Calculated properties

According to MACE-MPA-0 (machine-learned potential), intermetallic HfAu$_{2}$Al (No. 194) has an elastic stiffness coefficient c$_{44}$ of 46.93 GPa, a polycrystalline Poisson's ratio ν (Hill average) of 0.323, an aggregate compressional wave velocity V$_{P}$ of 4.017 km/s, a transverse elastic wave velocity in the polycrystal of 2.056 km/s and a Debye temperature Θ$_{D}$ from the average sound velocity of 260.2 K.
At the r2SCAN+SOC level, a lead dopant on a titanium site in titanium aluminum carbide (Ti$_{3}$AlC) (No. 166) (substituted fraction x = 1/21) (remark: doubtful: it includes the strain energy of another functional's geometry) shows a substitution energy E$_{sub}$ of 5.06 eV.
According to PBEsol, a copper dopant on a cobalt site in intermetallic VCo$_{2}$Pt (No. 123) (substituted fraction x = 1/16) has a D(E) averaged from about 0.4 eV below to about 0.4 eV above E$_{F}$ of 0.963 states/eV per atom, a spin polarization near E$_{F}$ of -22.69 %, a M$_{tot}$ per cell of 4.438 μB and a largest atomic spin magnetic moment of 0.633 μB.
According to LDA, neutral antisite scandium on the copper sublattice in intermetallic ScNi$_{4}$Cu (No. 216) (24 atoms per supercell, pure elements as reference) (remark: doubtful: it includes the strain energy of another functional's geometry) has a formation energy E$_{f}$ of -2.01 eV.
According to r2SCAN, the (110) surface of IrCoCuAl (F-43m) (4.1 Å film) has a theoretical bandgap of 0.00 eV.
At the LDA level, the (100) surface of barium gold bismuth antimonide (BaAu$_{2}$BiSb) (No. 129) (film thickness 7.4 Å) shows a D(E) averaged from about 0.2 eV below to about 0.2 eV above E$_{F}$ of 0.397 states/eV per atom.
According to r2SCAN, the (100) surface of iron niobium germanide (FeNbGe$_{2}$) (No. 129) (film thickness 7.2 Å) (remark: doubtful) has a surface energy per unit area of 1.90 J m-2.
At the PET-OMat-S (machine-learned potential) level, intermetallic V$_{3}$CrMn (No. 63) shows a bulk modulus B$_{0}$ of 214 GPa.
According to LDA, a vanadium dopant on a cobalt site in full-Heusler Co$_{2}$FeAl (substituted fraction x = 1/16) (remark: doubtful: it includes the strain energy of another functional's geometry) has a substitution energy E$_{sub}$ of 0.59 eV.
According to vdW-DF3-opt2, zirconium selenide (ZrSe$_{2}$) (No. 186) has a theoretical largest energy gap near the Fermi level of 0.332 eV and a theoretical energy gap between occupied and unoccupied states of 0.332 eV. Measurements on ZrSe2 (C6 (CdI2 type), P-3m1) find an optical gap of 1.2 eV (298 K).
According to r2SCAN, tantalum tungsten molybdenum carbide (Ta$_{2}$WMoC$_{4}$) (No. 156) has an a-axis lattice constant of 2.972 Å and a c-axis length of 11.41 Å.
According to PBEsol, scandium gallium aluminum nitride (Sc$_{4}$GaAlN$_{2}$) (No. 187) has a volume per atom of 15.6 Å^3/atom.
At the TM level, lanthanum indium gallium oxide (La$_{4}$InGa$_{3}$O$_{12}$) (No. 2) (remark: doubtful: it includes the strain energy of another functional's geometry) shows a formation energy per atom of -2.79 eV atom⁻¹.
At the HSE12s level, CaCo$_{2}$B$_{2}$N(100) surface (No. 139) (film thickness 5.1 Å) shows a largest atomic spin magnetic moment of 1.959 μB.
At the r2SCAN level, lithium gallium sulfide (LiGaS$_{2}$) (No. 122) shows a Debye temperature Θ$_{D}$ from the average sound velocity of 348.1 K.
According to r2SCAN, intermetallic LiSrBi(100) surface (No. 129) (film thickness 7.2 Å) has a theoretical bandgap of 0.81 eV.
At the B3PW91 level, Ag$_{4}$SiGeTe$_{6}$ (No. 8) shows a theoretical bandgap of 1.31 eV.
According to PET-OMat-S (machine-learned potential), a neutral Ag-on-La antisite in CaLaAgSe3 (Cmcm) (36-atom cell, from the pure elements) (remark: doubtful: the cell's symmetry or starting geometry may have kept it from a lower structure) has a formation energy E$_{f}$ of 5.99 eV.
According to PET-MAD-S 1.6 (machine-learned potential), ScIrSn (P-62m) has a frequency of the lowest Γ-point optical mode (negative values denote imaginary frequencies) of 91.88 cm-1.
At the HSE06 level, SiWO$_{5}$ (No. 15) shows a theoretical largest energy gap near the Fermi level of 3.849 eV and a theoretical energy gap between occupied and unoccupied states of 3.849 eV.
According to PBEsol, N substituting for O (next to 1 Cd, 3 Na and 2 Sn) in Na2CdSnO4 (P2/m) (1 in 16) has a M$_{tot}$ per cell of 1 μB and a largest atomic spin magnetic moment of 0.491 μB.
According to PBEsol, the (100) surface of SrCa5Zn6 (Cmmm) (7.8 Å film) has a D(E) averaged from about 0.2 eV below to about 0.2 eV above E$_{F}$ of 0.910 states/eV per atom.
According to LDA, ZrCuSiP(100) surface (No. 129) (film thickness 3.6 Å) has a D(E) averaged from about 0.2 eV below to about 0.2 eV above E$_{F}$ of 0.426 states/eV per atom.
At the MS1 level, yttrium lutetium gallium oxide (Y$_{6}$LuGaO) (No. 216) shows a D(E) averaged from about 0.4 eV below to about 0.4 eV above E$_{F}$ of 0.914 states/eV per atom and an enthalpy of mixing ΔH$_{mix}$ from the Fm$\bar{3}$m end members Y$_{6}$Ga$_{2}$O and Y$_{6}$Lu$_{2}$O of 26.96 meV atom⁻¹.
At the HSE06 level, cesium rubidium iodide (CsRb$_{4}$I$_{5}$) (No. 166) shows an a-axis lattice constant of 5.314 Å, a c-axis length of 65.19 Å, a calculated density of 3.466 g/cm^3, an avg. NN distance r$_{NN}$ of 3.746 Å and a shortest interatomic distance of 3.732 Å.
At the HSE06 level, a tellurium dopant on a tantalum site in trirutile NiTa$_{2}$O$_{6}$ (substituted fraction x = 1/8) (remark: doubtful: it includes the strain energy of another functional's geometry) shows a substitution energy E$_{sub}$ of 8.33 eV.
At the PBEsol level, Hf2Ni2AlSb (I-42d) shows an effective mass of electrons of 0.51 mₑ.
According to PBEsol, the neutral neon interstitial in yttrium silicide (Y$_{3}$Si$_{4}$) (No. 63) (simulation box of 28 atoms) has a D(E) averaged from about 0.4 eV below to about 0.4 eV above E$_{F}$ of 0.394 states/eV per atom.
According to PBEsol, a (10-10) film of Pd2Ga2Al (about 11 Å thick (on the ordered crystal's own axes)) has a theoretical bandgap of 0.00 eV.
According to HSE12s, intermetallic Ni$_{2}$ZnAl$_{2}$ (No. 127) has a bulk modulus B$_{0}$ of 141 GPa.
According to HSE06, a (100) slab of Rb$_{2}$MgHF$_{3}$ (t$_{film}$ ≈ 10 Å, surface ∥ parent {100}_tet, K replacing the outermost Rb) has a CBM depth below vacuum of 0.68 eV.
At the HSE06 level, neutral antisite magnesium on the yttrium sublattice (site 1 of 2) in magnesium yttrium sulfide (MgY$_{8}$S$_{4}$) (No. 12) (26 atoms per supercell, pure elements as reference) (remark: doubtful: it includes the strain energy of another functional's geometry) shows a formation energy E$_{f}$ of 1.50 eV.